Calculated properties

| Crystal | Symmetry | Functional | Mixing enthalpy with respect to R32 Ta3Nb3Pt2 and R32 Ta3Nb3Pd2 [meV per atom] |
|---|---|---|---|
| Ta3Nb3PdPt | R3 | MACE-MPA-0 (machine-learned potential) | -1.040 |